Calculated properties

With BLYP, we obtain for Ni3CuAuAg3Sn4 (P2/m) (remark: doubtful: the cell and its end members may not have kept one structure) an E_mix (ref. Ni3Au2Ag3Sn4 and Ni3Cu2Ag3Sn4, both P2/m) of 16.51 meV per atom.